Computed values

Task: estimate the r2SCAN with HSE06 band edges result for substitutional Al on the Ce site in ceria (ceric oxide) [Fm-3m] (remark: this method missed its lab check).
Answer: most positive thermodynamically stable charge state 3 e and lower end of the stable charge-state range -1 e